Computed values

At the r2SCAN level, Pt3Sb2S2 in I213, No. 199 shows a Re(ε) at 633 nm of -2.2 and a dielectric loss factor ε″ at 633 nm wavelength of 16.
At the r2SCAN level, Ta2PtC in R-3m shows a Re(ε) at 633 nm of 0.60 and a dielectric loss factor ε″ at 633 nm wavelength of 21.
At the r2SCAN level, Ti2Nb3Mo4 in P-3m1, No. 164 shows a Re(ε) at 633 nm of -2.8 and a dielectric loss factor ε″ at 633 nm wavelength of 26.
According to r2SCAN, Sr2MgPd3Sb4 in P-4m2, No. 115 has a Re(ε) at 633 nm of 0.25 and a dielectric loss factor ε″ at 633 nm wavelength of 4.6.
According to r2SCAN, TiNbCo2 in P4/mmm, No. 123 has a Re(ε) at 633 nm of 8.6 and a dielectric loss factor ε″ at 633 nm wavelength of 23.
At the r2SCAN level, Ba2ZnIn7 in P-4m2, No. 115 shows a Re(ε) at 633 nm of -0.95 and a dielectric loss factor ε″ at 633 nm wavelength of 25.
According to r2SCAN, MgInSn2 in Cmcm has a Re(ε) at 633 nm of -24 and a dielectric loss factor ε″ at 633 nm wavelength of 32.
At the r2SCAN level, Sr3Au2Zn3 in Cmcm shows a Re(ε) at 633 nm of -10 and a dielectric loss factor ε″ at 633 nm wavelength of 8.7.
At the r2SCAN level, SrLaPt8B2 in P6/mmm shows a Re(ε) at 633 nm of -2.3 and a dielectric loss factor ε″ at 633 nm wavelength of 22.
According to r2SCAN, WCuAl2 in Cmmm, No. 65 has a Re(ε) at 633 nm of 1.4 and a dielectric loss factor ε″ at 633 nm wavelength of 18.
At the r2SCAN level, MnPdZn2 in Fm-3m shows a Re(ε) at 633 nm of -9.3 and a dielectric loss factor ε″ at 633 nm wavelength of 9.4.
According to r2SCAN, IrPdZnIn in F-43m, No. 216 has a Re(ε) at 633 nm of -3.7 and a dielectric loss factor ε″ at 633 nm wavelength of 15.
At the r2SCAN level, Nb2IrB2 in P4/mbm, No. 127 shows a Re(ε) at 633 nm of 9.5 and a dielectric loss factor ε″ at 633 nm wavelength of 23.
According to r2SCAN, YbGa5 in I4/mmm has a Re(ε) at 633 nm of -1.4 and a dielectric loss factor ε″ at 633 nm wavelength of 28.
According to r²SCAN+rVV10, Cs2Yb2SbP in P4mm, No. 99 has a Re(ε) at 633 nm of 6.9 and a dielectric loss factor ε″ at 633 nm wavelength of 1.2.
According to r2SCAN, Rh2IrCu in P4/mmm, No. 123 has a Re(ε) at 633 nm of -29 and a dielectric loss factor ε″ at 633 nm wavelength of 33.
According to r2SCAN, Hf2MnRu in Fm-3m, No. 225 has a Re(ε) at 633 nm of 7.6 and a dielectric loss factor ε″ at 633 nm wavelength of 18.
According to r2SCAN, Cu2Au8In in C2/m, No. 12 has a Re(ε) at 633 nm of -11 and a dielectric loss factor ε″ at 633 nm wavelength of 5.9.
At the r2SCAN level, UNi4In in F-43m shows a Re(ε) at 633 nm of 4.7 and a dielectric loss factor ε″ at 633 nm wavelength of 20.
At the r2SCAN level, Ca2Rh4SbAs3 in P-4m2 shows a Re(ε) at 633 nm of -5.0 and a dielectric loss factor ε″ at 633 nm wavelength of 11.
According to r2SCAN, ZrIn5 in P4/mmm, No. 123 has a Re(ε) at 633 nm of -19 and a dielectric loss factor ε″ at 633 nm wavelength of 36.
According to r2SCAN, Mg3ZrRh4 in R-3m, No. 166 has a Re(ε) at 633 nm of -3.8 and a dielectric loss factor ε″ at 633 nm wavelength of 16.
At the r2SCAN level, YbPdPb in P-62m, No. 189 shows a Re(ε) at 633 nm of -4.9 and a dielectric loss factor ε″ at 633 nm wavelength of 23.
At the r2SCAN level, HfZr3In2C2 in P3m1, No. 156 shows a Re(ε) at 633 nm of 5.1 and a dielectric loss factor ε″ at 633 nm wavelength of 18.
According to r²SCAN+rVV10, LiBiSn2Se4 in P2/m, No. 10 has a Re(ε) at 633 nm of 3.0 and a dielectric loss factor ε″ at 633 nm wavelength of 30.
According to r2SCAN, LaCuAuSn2 in P4/nmm, No. 129 has a Re(ε) at 633 nm of -3.1 and a dielectric loss factor ε″ at 633 nm wavelength of 22.
At the r²SCAN+rVV10 level, K2Sc2Bi2Se in I4/mmm shows a Re(ε) at 633 nm of 9.4 and a dielectric loss factor ε″ at 633 nm wavelength of 9.3.
According to r2SCAN, SrCaPt2Zn in Imm2, No. 44 has a Re(ε) at 633 nm of -0.72 and a dielectric loss factor ε″ at 633 nm wavelength of 9.7.
At the r2SCAN level, SrMg3Si3 in Cmcm, No. 63 shows a Re(ε) at 633 nm of 16 and a dielectric loss factor ε″ at 633 nm wavelength of 11.
According to r2SCAN, Ru2AlB2 in I4/mmm, No. 139 has a Re(ε) at 633 nm of 13 and a dielectric loss factor ε″ at 633 nm wavelength of 6.2.
According to r2SCAN, Rh2ZrSn in Pmmn has a Re(ε) at 633 nm of 12 and a dielectric loss factor ε″ at 633 nm wavelength of 20.
At the r2SCAN level, ordered In0.25Ga0.75 in P63/mmc, No. 194 shows a Re(ε) at 633 nm of -56 and a dielectric loss factor ε″ at 633 nm wavelength of 15.